| crystal | symmetry | system | functional | remark | result |
|---|---|---|---|---|---|
| Lu–Pt pair (neutral atoms, isolated) | - | lowest-energy state found, with respect to the isolated atoms | scalar-relativistic CCSD(T) | not checked against measurements; lacks spin-orbit coupling, which matters here | interatomic potential at 1.8 Å 0.146 eV; interatomic potential at 2 Å -3.924 eV |
| Ni–Mo pair (neutral atoms, isolated) | - | lowest-energy electronic state found | scalar-relativistic r²SCAN | - | highest occupied molecular orbital energy at a separation of 0.6 Å -4.54 eV; highest occupied molecular orbital energy at a separation of 0.7 Å -4.31 eV; highest occupied molecular orbital energy at a separation of 0.8 Å -4.33 eV; highest occupied molecular orbital energy at a separation of 0.9 Å -4.38 eV; highest occupied molecular orbital energy at a separation of 1 Å -4.41 eV; highest occupied molecular orbital energy at a separation of 1.1 Å -4.36 eV |
| bare tungsten(110) | - | inhibitor layer of bis(dimethylamino)dimethylsilane (bound by SiMe2(NMe2)2 → SiC4H12N* + C2H6N*), A = 1.48 nm² per cell | rev-vdW-DF2//r²SCAN+rVV10 | r2SCAN+rVV10 missed its lab check on layers' densities and losses | stepwise reaction energy per added molecule for a coverage increase from 0 to 0.7 molecules/nm² -3.00 eV; stepwise reaction energy per added molecule for a coverage increase from 0.7 to 1.3 molecules/nm² -2.55 eV; stepwise reaction energy per added molecule for a coverage increase from 1.3 to 2 molecules/nm² 1.83 eV |
| reaction RuF2(CO)2(g) + e⁻ → RuF(CO)2⁺(g) + F⁻(g) + e⁻ | - | - | ωB97M-V//ωB97X-D3(BJ) | not checked against measurements; a ground state's spin is unsure | thermodynamic threshold energy at 0 K 8.94 eV |
| bare ruthenium(0001) | - | reaction Hf(OtBu)4 → C16H35HfO4* + H* (by C-H scission; Hf(OtBu)4 = tetrakis(tert-butoxo)hafnium) at a full inhibitor layer of ethanol (bound by EtOH → C2H5O* + ½ H2; 5.7 per nm²), 1.57 nm² slab cell, gas phase at 10 Pa | transition-state theory on rev-vdW-DF2//r²SCAN+rVV10 | not checked against measurements; assumes that the H is carried off; the inhibitors move aside, over an unknown barrier; with estimated vibrations | log₁₀ of the net reaction rate per surface site (s⁻¹) at 150 °C, side reactions ignored -19.6; log₁₀ of the net reaction rate per surface site (s⁻¹) at 250 °C, side reactions ignored -17.0; log₁₀ of the net reaction rate per surface site (s⁻¹) at 350 °C, side reactions ignored -15.1 |
| the aqueous cleavage of the Ge-Si bond of Ge(GeH3)2(OH)-SiH3 (a cluster model of SiGe) by HF | - | 3 further explicit waters, etchant at 1 mol/L, direct path with no adduct | PBE0-D3(BJ)/SMD//B3LYP-D4 | this method missed its lab check; the change with temperature is unreliable; ωB97M-V's barriers for Ge and SiGe are far above those from measured etch rates | log10 of the pseudo-first-order Eyring rate constant per bond in s⁻¹ at 80 °C and 1 mol/L etchant -11.0 |
| amorphous InGaZnO4 (cooled at 270 K/ps) | - | O atom (bonded to 2 In and 1 Ga; 3.11 Å from the defect) at interstitial H (charge -1; as a hydroxyl; nearest metals Ga at 2.4 Å, In at 2.5 Å, Zn at 2.5 Å, In at 2.8 Å and In at 2.8 Å) | r²SCAN | such values missed their lab check; a learned potential made the glass; metals trap two of the electrons, and in HSE06 such forms are almost never as stable as charge +1; includes a lasting rearrangement of the glass | ¹⁷O QCC (C_Q) 5.91 MHz; EFG asymmetry parameter η 0.11 |
| gaseous CHF2CF2 | - | name: 1,1,2,2-tetrafluoroethyl radical | ωB97M-V without VV10//ωB97X-D3(BJ) | - | dipole moment 1.59 D |
| amorphous indium gallium zinc oxide with an atomic ratio of In:Ga:Zn = 1:3:6 | - | O atom (bonded to 4 Zn at 1.91 to 2.21 Å), sample 1, generated by quenching, no defect introduced | r²SCAN | such values missed their lab check; a learned potential made the glass | ¹⁷O QCC (C_Q) 3.20 MHz; EFG asymmetry parameter η 0.64 |
| cubic RuAl (ruthenium monoaluminide) | #221 | under (110)[1-10] shear, all other stress components relaxed | r²SCAN | - | d(Ru–Ru) (most elongated Ru–Ru bond, shear strain γ = 28%) 3.514 Å |
| [ReO2Cl2(OH)(H2O)] in water | - | distorted octahedral, S = 0 | ωB97M-V/SMD//B3LYP-D4 with no outer waters | - | intrinsic atomic orbital (IAO) charge of the Re atom 2.04 e; mean q_IAO per Cl ligand -0.48 e; average oxo ligand charge (IAO) -0.47 e; IAO partial charge of the OH ligand -0.29 e; intrinsic atomic orbital (IAO) charge of the aqua ligand 0.14 e; intrinsic atomic orbital (IAO) charge of the most positive hydrogen 0.443 e |
| β-ZrF4(100) slab | - | reaction Zr* + 4 F* + 4 Si(CH3)3(OCH3)(g) → Zr vacancy + Zr(OCH3)4(g) + 4 SiF(CH3)3(g) at a top Zr atom (originally bonded to 6 F), surface area of 1.54 nm² per cell | rev-vdW-DF2//r²SCAN+rVV10 | r2SCAN+rVV10 missed its lab check on which materials etch | ΔE_overall per atom removed 2.37 eV |
| Au(111) bearing 5.2 terrace Cl per nm² | - | etch step *AuCl2 + *Cl → AuCl3(g) (the Au is an adatom, and takes Cl from the terrace), surface area of 1.16 nm² per cell | r²SCAN+rVV10 | the saddle may be that of another motion | ΔZPE of the barrier -0.01 eV |
| monoclinic hafnium dioxide | #14 | O vacancy, charge +1, spin 1/2, on the O site with 3 Hf at a mean 2.08 Å, about C1 symmetry, nucleus: Hf with 7 O at 2.04 to 2.24 Å, 6.25 Å from the atom with the most spin | HSE06 | - | spin density integrated over the atom's Voronoi cell 0.004 electrons; atomic d spin population ρ_d (PAW sphere) 0.002 electrons |
| H_i defect in amorphous In-Ga-Zn oxide, cation ratio In:Ga:Zn = 3:2:1 | - | - | DD-PBE0 | a learned potential made the glass; not checked against measurements; leaves out levels buried in the valence band; some of its traps are shallow in r2SCAN, and may ionise in a larger cell | standard deviation over sites of the filled Kohn-Sham defect level (charge -1, as a hydroxyl beside two trapped electrons) 0.39 eV |
| monoclinic Ba3Ge2N2 | #11 | r²SCAN geometry, b < a < c setting | LAK | without dispersion, so weakly bound layers or chains may lie too far apart | constant-mean-free-path ρλ (harmonic mean over the three principal axes) 56.7 ×10⁻¹⁶ Ω m² |
| sinoite (disilicon dinitride oxide) | - | oxygen divacancy, lowest-energy configuration for each charge state | HSE06 | the supercell may bias an open shell's anisotropy; not checked against measurements | lowest principal elastic dipole moment at charge -1 and E_F = E_v (positive sign: defect expands the lattice) -33.2 eV; intermediate principal double-force moment of the defect (elastic dipole, positive = expansive), charge -1, Fermi level at the top of the valence band -9.6 eV; largest principal value of the elastic dipole tensor in charge state -1 with the Fermi level at the VBM (positive for lattice expansion) -2.0 eV |
| β-Ga2O3 | C2/m | interstitial K, in the growth that favours it most, with chemical potentials relative to the elements of -1.52 eV for K | r²SCAN with HSE06 band edges + a hydrogenic model with r²SCAN's band mass | a lower state may be missing; not checked against measurements | defect formation energy at the valence band maximum (q = 0) 6.57 eV |
| gaseous RhO2 | - | name: rhodium dioxide | ωB97M-V//ωB97X-D3(BJ) | - | ground-state 2S + 1 value 2 |
| wurtzite ZnO | P63mc | P on O's site, neutral, 1 unpaired electron | PBEsol | sensitive to a small gap between the defect's levels | stretching force constant between phosphorus and each of its 3 nearest zinc atoms 7.8 eV/Å²; spring constant along the line from phosphorus to the 4th closest zinc atom 6.2 eV/Å² |
| CsCl-type RuSi(110) slab with Ru/Si termination and a CN adsorbate layer | - | in-plane cell area 0.97 nm² | RPBE//rev-vdW-DF2 | not checked against measurements; the surface itself rearranges; lies above a mixture of thinner and denser layers in rev-vdW-DF2 | adlayer energy of formation normalized per adsorbate, 7.2 adsorbates per nm², reference gases CH4, NH3 and H2 3.41 eV; adlayer energy of formation normalized per adsorbate, 9.3 adsorbates per nm², reference gases CH4, NH3 and H2 3.63 eV; adlayer energy of formation normalized per adsorbate, 10.3 adsorbates per nm², reference gases CH4, NH3 and H2 3.76 eV |
| amorphous In-Ga-Zn oxide (In:Ga:Zn = 3:1:2) | - | In atom (neighbours O at 2.08, 2.11, 2.13, 2.20 and 2.34 Å; H at 2.01 Å; nearest metal Zn at 3.12 Å; 2.01 Å from the defect) at an O vacancy holding two H (charge +1; as two H on metals; the missing O was bonded to 2 In, 1 Ga and 1 Zn; nearest metals In at 2.1 Å, In at 2.1 Å, Ga at 2.3 Å, Zn at 2.8 Å and Ga at 3.3 Å) | HSE06 on r²SCAN geometries | a learned potential made the glass; this form is never the stable one in HSE06 | N_s↑ − N_s↓ in the atom's PAW sphere -0.002 electrons; spin-up minus spin-down p occupancy of the atom's PAW sphere -0.002 electrons; spin-up minus spin-down d occupation in the atom's PAW sphere -0.001 electrons |
| monoclinic YAl3N4 | #8 | Mg substituting for Al, ordered compound, not a random alloy, Wyckoff site 2a, 4 × N at d_avg = 1.95 Å | HSE06 | - | nearest-neighbour distance d_NN of Mg (neighbour: N), charge +1 2.03 Å; Mg off-site displacement, q = +1 0.55 Å; nearest-neighbour distance d_NN of Mg (neighbour: N), charge -1 2.04 Å; Mg off-site displacement, q = -1 0.05 Å |
| gas-phase reaction BiH2Me → BiH + CH4 | - | - | PBE0-D3(BJ) | not checked against measurements; spin-orbit coupling is treated only roughly | ΔH_rxn at 298 K -23.9 kJ mol⁻¹; ΔrS(298 K, 1 bar) 107 J/(mol K) |